Simulation summary

Cs2NaAuCl6 (I4/mmm) (at 6 GPa) was studied in DFT-PBE, where its lattice constant a equals 6.894 Å, its lattice constant c equals 10.75 Å, its density equals 4.541 g/cm³, its mean distance to the nearest neighbour equals 2.587 Å, its shortest distance from Cs to its first shell of neighbours equals 3.452 Å and its longest distance from Cs to its first shell of neighbours equals 3.630 Å.
rhombohedral AsGaPSb (R3m) was studied in DFT-PBE, where its volume equals 29.3 Å³/atom.
α-H2Mg (P42/mnm) was studied in DFT (LDA), where its mean electronic relative permittivity equals 4.209, its long-wavelength refractive index (mean over directions) equals 2.052 and its birefringence (extraordinary less ordinary index) equals 0.009. In the lab, it shows a refractive index of 1.96 (at 589 nm, greatest principal value).
Within r²SCAN+SOC, AuGa3 (Pm-3n) is found to have a volume of 17.8 Å³/atom.